Simulation summary

Li2 S1 Sb2 Se3 [P1, #1] by PBEsol (remark: doubtful: the cell and its end members may not have kept one structure) → ΔH_mix relative to LiSbS2 (C2/c) and LiSbSe2 (C2/c) 4.940 meV/atom
Li2 S3 Sb2 Se1 [P1, #1] by PBEsol (remark: doubtful: the cell and its end members may not have kept one structure) → ΔH_mix relative to LiSbS2 (C2/c) and LiSbSe2 (C2/c) 6.661 meV/atom